Computed values

Formula, System, Method, Remark, Result
C11b MoSi2 with Si substituted on Mo sites at the (114)[1-10] symmetric tilt grain boundary, "in place of an molybdenum atom 2.1 Å from the boundary plane, one antisite atom per 0.81 nm²", r2SCAN meta-GGA, not checked against measurements, segregation energy from a substitutional site in bulk MoSi2 (negative if bound) -1.84 eV
Ru substituting for Si at the coincidence interface of tetragonal MoSi2(110) with Si-terminated 3C-SiC(111), "one solute atom per 0.71 nm², matched at 4:9 surface cells, rotated by 0.1°, SiC strained by -2% and -2.3%", GGA-PBEsol, "not checked against measurements; an idealized interface, with no sites tried inside the SiC", segregation energy from a substitutional site in bulk MoSi2 (negative if bound) (most stable site) -2.97 eV